Calculated properties

Formula	Space group	Case	Method	Remark	Migration barrier E<sub>m</sub> (reference: lowest metastable intermediate on the minimum-energy path) [eV]
Al2Y	Fd-3m	interstitial Y	GGA-PBEsol	the same calculation in r2SCAN missed its lab check on diffusion in compounds; its lowest form is Y on Al's site plus Al interstitial; a lower path may exist	0.18